4H-SiC (space group P6₃mc), pair made of C on the Si site and Si on the C site (C(Si)–Si(C)), 4H structure, net charge 0, Cs-symmetric geometry by HSE06 at r²SCAN's lattice → mean separation of the defect's carbon atom from 3 neighbouring carbon atoms 1.648 Å, silicon–carbon bond distance in the defect center 1.846 Å